Y₃Os (space group #62), (021) slab / DFT (r2SCAN) / specific surface energy: 1.1 J m⁻²
HfTa3Si2 (space group Fmm2), (110) surface / DFT (r2SCAN) / specific surface energy: 2.5 J m⁻²
NiAl₂O₄ (space group #74), (211) slab / r2SCAN+U / specific surface energy: 1.7 J m⁻²
V7W2Mo2 (space group C2/m), (40-1) surface / DFT (r2SCAN) / specific surface energy: 3.0 J m⁻²
NaLa(CO₃)₂ (space group #26), (112) slab / r2SCAN+rVV10 / specific surface energy: 0.8 J m⁻²
BaAs2P (space group C2/m), (110) surface / r2SCAN+rVV10 / specific surface energy: 0.6 J m⁻²
Ba₃MgO₄ (space group #38), (100) slab / DFT (r2SCAN) / specific surface energy: 0.2 J m⁻²
eta-carbide-type W₃Co₃N, (100) slab / DFT (r2SCAN) / specific surface energy: 2.7 J m⁻²
SrCu3Sn4O12 (space group Im-3), (211) surface / DFT (r2SCAN) (remark: may be polar) / specific surface energy: 1.6 J m⁻²
Cu₁₃Ga₂ (space group #2), (21̄0) slab / DFT (r2SCAN) / specific surface energy: 1.4 J m⁻²
CaFe2O4-type BaLa₂O₄, (302) slab / DFT (r2SCAN) / specific surface energy: 0.8 J m⁻²
MnNi₄ (space group #65), (511) slab / DFT (r2SCAN) / specific surface energy: 2.2 J m⁻²
C12N2Br2F8 (space group P21/c), (11-1) surface / r2SCAN+D4 / specific surface energy: 0.1 J m⁻²
Ba₂GaSbS₅ (space group #62), (100) slab / r2SCAN+rVV10 / specific surface energy: 0.5 J m⁻²
TiReSi (space group P-62m), (20-21) surface / DFT (r2SCAN) / specific surface energy: 2.9 J m⁻²
Ag3AsS4 (space group I-42m), (001) surface / DFT (r2SCAN) (remark: may be polar) / specific surface energy: 0.6 J m⁻²
Zr₂IrAl₃ (space group #166), (101̄1) slab / DFT (r2SCAN) / specific surface energy: 1.9 J m⁻²
Ca₂Ga₇Ge (space group #115), (100) slab / DFT (r2SCAN) / specific surface energy: 0.6 J m⁻²
Rb2HgSnTe4 (space group I-42m), (110) surface / DFT (r2SCAN) / specific surface energy: 0.2 J m⁻²
KH (space group #225), (100) slab / DFT (r2SCAN) / specific surface energy: 0.2 J m⁻²
double perovskite Ba₂CaTeO₆, (210) slab / DFT (r2SCAN) / specific surface energy: 1.3 J m⁻²
Ag2BeSiS4 (space group I-4), (101) surface / DFT (r2SCAN) / specific surface energy: 0.5 J m⁻²
Mo₂SeS₃ (space group #156), (0001) slab / r2SCAN+rVV10 / specific surface energy: 0.2 J m⁻²
Al₂SiS (space group #122), (110) slab / r2SCAN+rVV10 / specific surface energy: 0.9 J m⁻²